{"compound": "hexagonal Sr2Mg6Zn3", "space_group": "P-62m", "method": "PBEsol", "DOS within ~0.4 eV of EF [states/eV per atom]": 0.596}
{"compound": "orthorhombic Mo2WPt6Cu2Ni", "space_group": "Amm2", "method": "HSE06", "V/N [Å³/atom]": 14.2}